Simulation summary

With DFT-PBEsol, we obtain for Mo<sub>3</sub>Ni (Pm-3n, no. 223) (on the lattice of Ta3Ni) a calculated energy gap of 0.0 eV.